Q: What does r2SCAN+rVV10 with HSE06 band edges give for Pnma CaMnO3(010)/I-4 ZnGa2S4(100)?
A: The VBO (CaMnO3 − ZnGa2S4) is 0.724 eV and the CBO (CaMnO3 − ZnGa2S4) is -0.938 eV.